Calculated properties

Formula & Space group & System & Theory & Remark & Result \\
\hline
Nb2Cu3K3Se8 & C2/c & - & a photodiode's simulation (drift-diffusion, with HSE06's gap and AMSET on r2SCAN's bands) & - & PD bandwidth 0.21 GHz; bandwidth-efficiency product 0.21 GHz; saturation current density J_sat 11.9 A/cm²; quantum efficiency at a wavelength of 355 nm 100 % \\
α-B6O & - & wavelength: 248, thickness: 2000, diameter: 50, bias: 3, gap: G0W0, bands: semilocal & a photodiode's simulation (drift-diffusion, with G0W0's gap and AMSET on r2SCAN's bands) & - & PD bandwidth 35.65 GHz; quantum efficiency at a wavelength of 248 nm 56 %; bandwidth-efficiency product 19.79 GHz; saturation current density J_sat 3297.4 A/cm² \\
Y3PrS6 & P21/m & - & a photodiode's simulation (drift-diffusion, with HSE06's gap and AMSET on r2SCAN's bands) & - & PD bandwidth 12.46 GHz; bandwidth-efficiency product 11.59 GHz; saturation current density J_sat 2906.8 A/cm² \\
Cs5AgTi6Se27 & P31c & - & a photodiode's simulation (drift-diffusion, with HSE06's gap and AMSET on r2SCAN's bands) & - & PD bandwidth 0.33 GHz; bandwidth-efficiency product 0.33 GHz; saturation current density J_sat 23.2 A/cm²; quantum efficiency at a wavelength of 670 nm 100 % \\
ilmenite-type SnCaO3 & - & - & a photodiode's simulation (drift-diffusion, with HSE06's gap and AMSET on r2SCAN's bands) & for evenly absorbed light, since the calculation absorbs none & PD bandwidth 8.07 GHz; saturation current density J_sat 4339.3 A/cm² \\
SnZrTe4 & Cmc21 & - & a photodiode's simulation (drift-diffusion, with HSE06's gap and carriers and r2SCAN+rVV10's spectrum) & - & PD bandwidth 21.22 GHz; bandwidth-efficiency product 20.7492 GHz; saturation current density J_sat 4059.9 A/cm²; quantum efficiency at a wavelength of 940 nm 98 % \\
InBi3S6 & R3m & - & a photodiode's simulation (drift-diffusion, with HSE06's gap and AMSET on r2SCAN's bands) & - & PD bandwidth 10.12 GHz; bandwidth-efficiency product 10.12 GHz; saturation current density J_sat 3236.7 A/cm² \\
Ca2Ge3O8 & C2/m & - & a photodiode's simulation (drift-diffusion, with HSE06's gap and AMSET on r2SCAN's bands) & - & PD bandwidth 7.53 GHz; bandwidth-efficiency product 7.53 GHz; saturation current density J_sat 667.7 A/cm²; quantum efficiency at a wavelength of 193 nm 100 % \\